Calculated properties

## monoclinic Hf₂Se₇Ta₂Te in #6, neutral Taᵢ, 24-atom cell, chemical potentials of the pure elements
r²SCAN+D3(BJ) results
defect formation enthalpy ΔH_f: 0.1 eV